Simulation summary

At the HSE06 on r2SCAN geometries level, an O atom (bonded to 2 In and 1 Ga; to 2 In, 1 Ga and 1 Zn without the defect; 2.20 Å from the defect) at interstitial H (charge +1; as a hydroxyl; nearest metals Zn at 2.4 Å, Ga at 2.7 Å, Zn at 2.8 Å, Ga at 2.8 Å and Zn at 2.9 Å) in amorphous InGaZnO4 of low density (5.53 g/cm³) (remark: such values missed their lab check; a learned potential made the glass; the sign means little, as η is near 1) shows a quadrupole coupling C_Q of ¹⁷O of 3.32 MHz.

According to r2SCAN with semicore states, an O atom (bonded to 4 Zn at 1.94 to 1.99 Å) in amorphous mixed oxide of indium, gallium and zinc in the atomic proportions 1:1:4 (defect-free, quenched sample 6) (remark: such values missed their lab check; a learned potential made the glass; the sign means little, as η is near 1) has a quadrupole coupling C_Q of ¹⁷O of -2.01 MHz.

According to r2SCAN with semicore states, an O atom (bonded to 4 In at 2.21 to 2.38 Å) in amorphous In2O3 (defect-free, quenched sample 6) (remark: such values missed their lab check; a learned potential made the glass) has a quadrupole coupling C_Q of ¹⁷O of 2.90 MHz.

According to HSE06 on r2SCAN geometries, an O atom (bonded to 4 In; 3.84 Å from the defect) at an O vacancy holding one H (charge -1; as H on metal; the missing O was bonded to 4 In; nearest metals In at 1.9 Å, In at 2.0 Å, In at 2.3 Å, In at 2.9 Å and Zn at 3.7 Å) in amorphous In-Zn oxide (In:Zn = 5:1) (remark: such values missed their lab check; a learned potential made the glass; it may ionize in a larger cell; metals trap two of the electrons, and in HSE06 such forms are almost never as stable as charge +1) has a quadrupole coupling C_Q of ¹⁷O of -1.52 MHz.

According to LAK on r2SCAN geometries, an O atom (bonded to 3 In and 1 Ga; 1.98 Å from the defect) at interstitial H (charge +1; as a hydroxyl; nearest metals Ga at 2.2 Å, In at 2.6 Å, In at 3.0 Å, Ga at 3.1 Å and In at 3.2 Å) in amorphous In-Ga oxide (In:Ga = 3:1) (remark: such values missed their lab check; a learned potential made the glass) has a quadrupole coupling C_Q of ¹⁷O of -2.51 MHz.

At the LAK on r2SCAN geometries level, an O atom (bonded to 4 In; 3.58 Å from the defect) at interstitial H (charge +1; as a hydroxyl; nearest metals Zn at 2.4 Å, In at 2.5 Å, Zn at 2.5 Å, Ga at 2.6 Å and Zn at 2.7 Å) in amorphous mixed oxide of indium, gallium and zinc in the atomic proportions 3:2:1 (remark: such values missed their lab check; a learned potential made the glass; the sign means little, as η is near 1) shows a quadrupole coupling C_Q of ¹⁷O of 2.35 MHz.

At the LAK on r2SCAN geometries level, an O atom (bonded to 2 In and 2 Zn; 2.66 Å from the defect) at an O vacancy (charge +2; the missing O was bonded to 1 In and 3 Zn; nearest metals Zn at 1.9 Å, Zn at 2.1 Å, In at 2.5 Å, Zn at 2.6 Å and Zn at 3.1 Å) in amorphous mixed oxide of indium, gallium and zinc in the atomic proportions 2:1:3 (remark: such values missed their lab check; a learned potential made the glass) shows a quadrupole coupling C_Q of ¹⁷O of -1.86 MHz.

According to LAK on r2SCAN geometries, an O atom (bonded to 2 In and 1 Ga; 3.51 Å from the defect) at an O vacancy holding two H (charge +2; as one H on metal and a hydroxyl; the missing O was bonded to 2 In and 1 Ga; nearest metals Ga at 1.9 Å, In at 2.3 Å, In at 2.4 Å, In at 3.4 Å and Ga at 3.5 Å) in amorphous oxide of In and Ga in the atomic ratio 1:2 (remark: such values missed their lab check; a learned potential made the glass; includes a lasting rearrangement of the glass) has a quadrupole coupling C_Q of ¹⁷O of 5.88 MHz.

According to r²SCAN, an O atom (bonded to 1 In and 2 Ga; 3.81 Å from the defect) at interstitial H (charge -1; as a hydroxyl; nearest metals Ga at 2.3 Å, Ga at 2.5 Å, In at 2.5 Å, In at 3.2 Å and In at 3.2 Å) in amorphous oxide of In and Ga in the atomic ratio 1:1 (remark: such values missed their lab check; a learned potential made the glass; metals trap two of the electrons, and in HSE06 such forms are almost never as stable as charge +1; includes a lasting rearrangement of the glass) has a quadrupole coupling C_Q of ¹⁷O of 5.79 MHz and a field-gradient asymmetry η of 0.25.

According to r2SCAN with semicore states, an O atom (bonded to 1 In and 2 Ga at 1.82 to 2.21 Å) in amorphous mixed oxide of indium, gallium and zinc in the atomic proportions 1:4:1 (defect-free, quenched sample 8) (remark: such values missed their lab check; a learned potential made the glass) has a quadrupole coupling C_Q of ¹⁷O of 4.94 MHz.

According to r²SCAN, an O atom (bonded to 2 In and 2 Zn; 2.78 Å from the defect) at an O vacancy with one H 3.3 Å away (charge -1; as H on metal; the missing O was bonded to 3 In and 1 Zn; the metals nearest to the vacant site are In at 1.8 Å, In at 1.9 Å, In at 2.0 Å, In at 3.4 Å and In at 3.5 Å) in amorphous In-Zn oxide (In:Zn = 2:1) (remark: such values missed their lab check; a learned potential made the glass; metals trap two of the electrons, and in HSE06 such forms are almost never as stable as charge +1) has a quadrupole coupling C_Q of ¹⁷O of -2.37 MHz and a field-gradient asymmetry η of 0.58.

According to HSE06 on r2SCAN geometries, an O atom (bonded to 3 In and 1 Zn; 1.84 Å from the defect) at interstitial H (charge -1; as a hydroxyl; nearest metals Zn at 2.5 Å, Zn at 2.7 Å, In at 2.8 Å, In at 2.8 Å and In at 3.0 Å) in amorphous oxide of In and Zn in the atomic ratio 1:1 (remark: such values missed their lab check; a learned potential made the glass; it may ionize in a larger cell; metals trap two of the electrons, and in HSE06 such forms are almost never as stable as charge +1) has a quadrupole coupling C_Q of ¹⁷O of -2.06 MHz.